Q: What does r2SCAN give for monoclinic CsCuSe₃ (C2/c, No. 15)?
A: The calculated density is 4.18 g/cm3, the energy above the lowest-energy combination of other phases is 100 meV/atom, the E_coh is 2.94 eV/atom and the total DOS at the Fermi energy is 0.25 per eV per atom.

Task: estimate the r2SCANh result for monoclinic CaLu₂HfO₆ (Pc, No. 7).
Answer: volume 12.8 A^3/atom